First-principles data

## Mg5Ag6Al (space group Immm)
DFT-PBEsol results
remark: without LO-TO splitting
top zone-centre optical mode: 263 cm^-1